hydroxylated anatase TiO2(001), with 4.7 terminal OH per nm², C atom (in C6H18N3Ti; bonded to 3 H and N; one of 6 alike) of the adsorbed product of the step O-H* + Ti(NMe2)4 → O-Ti(NMe2)3* + HNMe2, coverage 0.78 per nm² | r²SCAN on r²SCAN+rVV10 geometries (remark: the real surface's full reconstruction is left out; the product may have lower forms) | ground-state partial charge on C from Bader analysis: 0.36 e | atoms-in-molecules (AIM) charge on C with the core vacancy present and its charge counted: -0.76 e | Bader electrons gained by the adsorbate upon core-hole creation (overestimates the charge transfer): 0.09 | full span of initial-state C 1s XPS shifts within the set of like atoms (highest − lowest): 0.07 eV
half-monolayer (2×1) phase of O in triply coordinated sites on Mo(110), C atom (in C6H13S; bonded to 2 H and 2 C; C-C 1.52 to 1.53 Å) of reacted HexSH (split into C6H13S (on Mo) and H (on Mo)), θ = 0.89 nm⁻² | r²SCAN on r²SCAN+rVV10 geometries (remark: other products may be lower) | ground-state partial charge on C from Bader analysis: 0.05 e | atoms-in-molecules (AIM) charge on C with the core vacancy present and its charge counted: -1.08 e | Bader electrons gained by the adsorbate upon core-hole creation (overestimates the charge transfer): 0.46